{"formula": "β-ZrF4(100) plus one ZrF4 formula unit", "case": "ligand transfer F* + AlCl(CH3)2 → Cl* + AlF(CH3)2, which hands Cl to the added Zr atom (originally bonded to 6 F; already with 2 Cl in place of as many F), cell area 1.54 nm²", "xc": "transition-state theory on ωB97M-V//r²SCAN+rVV10", "remark": "r2SCAN+rVV10 missed its lab check on barriers; a higher saddle may lie on the way; a lower path may exist; the barrier may be largely the molecule's release from another site; the products lie above the transition state", "log10 of the first-order rate constant in s⁻¹ for reaction of the adsorbed reactant at 150 °C": -1.9, "log10 of the first-order rate constant in s⁻¹ for reaction of the adsorbed reactant at 250 °C": 0.9, "log10 of the first-order rate constant in s⁻¹ for reaction of the adsorbed reactant at 350 °C": 2.7}
{"formula": "α-cristobalite SiO2(101) with 4.9 single silanols per nm²", "case": "reaction O-SiHCl2* + H2O2 → O-SiHCl(OOH)* + HCl (co-reactant's ligand exchange; following O-H* + SiHCl3 → O-SiHCl2* + HCl; the grafted Si is bonded to one O of the surface), 1.63 nm² cell", "xc": "transition-state theory on HSE06-D3(BJ)//r²SCAN+rVV10 with a ωB97M-V cluster correction", "remark": "r2SCAN+rVV10 missed its lab check on barriers; a higher saddle may lie on the way", "log10 of the first-order rate constant in s⁻¹ for barrier crossing from the adsorbed state at 300 °C": 5.7, "log10 of the first-order rate constant in s⁻¹ for barrier crossing from the adsorbed state at 400 °C": 6.4}
{"formula": "H-Ge(100) surface (2×1, 1 H on each dimer atom)", "case": "etch step (*Ge)2(*GeH)GeF + HF(g) → (*Ge)2GeF2 + *GeH2 (HF breaking the Ge-Ge dimer bond), in-plane cell area of 1.28 nm²", "xc": "transition-state theory on r²SCAN+rVV10", "remark": "this method missed its lab check on barriers", "base-10 logarithm of the first-order rate constant in s⁻¹ for reaction of the adsorbed reactant at 25 °C": -11.0, "base-10 logarithm of the first-order rate constant in s⁻¹ for reaction of the adsorbed reactant at 250 °C": -0.8, "base-10 logarithm of the first-order rate constant in s⁻¹ for reaction of the adsorbed reactant at 600 °C": 4.7}
{"formula": "hydroxylated bixbyite Y2O3(111), with 3.1 bridging OH per nm²", "case": "reaction O-H* + SiH3(NiPr2) → O-SiH3* + HNiPr2 (first ligand exchange), 1.94 nm² cell", "xc": "transition-state theory on r²SCAN+rVV10", "remark": "this method missed its lab check on barriers; a higher saddle may lie on the way; the products lie above the transition state", "log₁₀ of the first-order rate constant for reaction from the adsorbed state, in s⁻¹, at 100 °C": 0.6, "log₁₀ of the first-order rate constant for reaction from the adsorbed state, in s⁻¹, at 200 °C": 3.1, "log₁₀ of the first-order rate constant for reaction from the adsorbed state, in s⁻¹, at 300 °C": 4.7, "log₁₀ of the first-order rate constant for reaction from the adsorbed state, in s⁻¹, at 400 °C": 5.9}